[scalar-relativistic MP2] two-atom system of uncharged Zn and I in free space, lowest electronic state found, relative to the separate atoms (remark: not checked against measurements): interaction potential at an internuclear distance of 2.2 Å = -1.126 eV, interaction potential at an internuclear distance of 2.4 Å = -1.469 eV
[transition-state theory on rev-vdW-DF2//r2SCAN+rVV10] clean Ge(001)-2×1 at an in-plane strain of +1.5%, reaction SiH4(g) → SiH3* + H* (dissociative adsorption) at the two atoms of one dimer (bare Ge and bare Ge), 2.64 nm² cell (remark: r2SCAN+rVV10 missed its lab check on barriers): base-10 logarithm of the per-site rate (s⁻¹, per free site) of barrier crossing from the gas at 1 Torr and 300 °C = -0.3, base-10 logarithm of the per-site rate (s⁻¹, per free site) of barrier crossing from the gas at 1 Torr and 400 °C = 0.2, base-10 logarithm of the per-site rate (s⁻¹, per free site) of barrier crossing from the gas at 1 Torr and 500 °C = 0.6, common logarithm of the rate constant in s⁻¹ for the adsorbed reactant to cross the barrier at 300 °C = 6.8, common logarithm of the rate constant in s⁻¹ for the adsorbed reactant to cross the barrier at 400 °C = 7.6, common logarithm of the rate constant in s⁻¹ for the adsorbed reactant to cross the barrier at 500 °C = 8.2
[r2SCAN+rVV10] atomic F adsorbed on bare θ-TaN(0001), ending in Ta, coverage 1.12 per nm² (remark: the surface is metastable, as it has a lower form): shortest bond from adsorbate F to surface Ta = 2.17 Å
[rev-vdW-DF2] clean TiN(100), ordered monolayer of the phosphonic acid C10H6F17O3P (R-PO(OH)2 → RPO3H* + ½ H2, R = 1H,1H,2H,2H-perfluorodecyl), 3.2 molecules per nm², 2 per cell (remark: not checked against measurements): monolayer formation energy per molecule from the uncoated substrate and the vapor (negative values favorable) = -3.67 eV, areal reaction energy ΔE/A (uncoated surface and gas as reference, ΔE < 0 favorable) = -11.8 eV/nm², work function of the bare surface = 3.18 eV